We ran DFT-PBEsol on Al$_{3}$As$_{5}$BGa [#160] (ε$_{biax}$ = -0.75% in the (0001) plane) and found that its energy difference ΔE with respect to the unstrained lattice is 1.212 meV atom⁻¹ and its average in-plane normal stress (+ tensile, − compressive) is -1.246 GPa.

When chalcopyrite GeP$_{2}$Zn (ε$_{biax}$ = +1% in the (110) plane) is calculated with vdW-DF2, the energy difference ΔE with respect to the unstrained lattice is 1.785 meV atom⁻¹ and the average in-plane normal stress (+ tensile, − compressive) is 1.321 GPa.